[r2SCAN] ordered BaIn₀.₅Al₃.₅ (space group P4̄m2): per-atom electron population of the occupied Ba(5p) states = 5.9, band center ε_5p − EF of occupied Ba states = -13.75 eV, per-atom electron population of the occupied In(5s) states = 1.1, band center ε_5s − EF of occupied In states = -6.05 eV, per-atom electron population of the occupied In(5p) states = 2.3, band center ε_5p − EF of occupied In states = -3.26 eV
[r2SCAN] SrPt₃Ge₂ (space group P6₃/mmc): CIE 1976 lightness = 79, CIE a* = -2, colour coordinate b* = 11, C*ab = 12
[HSE06] K₂(O₂)Cl (space group I4/mmm): size of the largest magnetic moment inside any oxygen atomic sphere = 0.31 Bohr magnetons
[r²SCAN+U] Y4NiCr3O12 (space group P-1): elastic tensor component C44 = 119 GPa, elastic tensor component C55 = 89.6 GPa, elastic tensor component C66 = 105 GPa, elastic tensor component C14 = 0.5 GPa, elastic tensor component C15 = -4.1 GPa, elastic tensor component C16 = 4.3 GPa
[r2SCAN] Ba₂CuAl (space group Amm2): shortest Cu–Al bond length = 2.42 Å, shortest Ba–Al bond length = 3.38 Å, shortest Ba–Cu bond length = 3.41 Å
[r²SCAN+rVV10 shifted to the HSE06 gap] RaPH (space group R3m): RI (long-wavelength limit) = 2.36, ε_inf = 5.57, real part of the complex refractive index at 589 nm = 2.81, long-wavelength refractive-index anisotropy = 0.113, refractive-index anisotropy at 589 nm = 0.303, direct absorption onset at α = 1 μm⁻¹ = 2.00 eV
[r2SCAN] Mg2InGa (space group P4/mmm): per-atom electron population of the occupied In(5s) states = 1.4, band center ε_5s − EF of occupied In states = -5.48 eV, per-atom electron population of the occupied In(5p) states = 2.7, band center ε_5p − EF of occupied In states = -3.09 eV, per-atom electron population of the occupied Ga(4s) states = 1.5, band center ε_4s − EF of occupied Ga states = -5.94 eV
[r2SCAN] Sr3Rh8B6 (space group Fmmm): elastic tensor component C11 = 328 GPa, elastic tensor component C12 = 99.7 GPa, elastic tensor component C13 = 98.3 GPa, elastic tensor component C22 = 268 GPa, elastic tensor component C23 = 115 GPa, elastic tensor component C33 = 352 GPa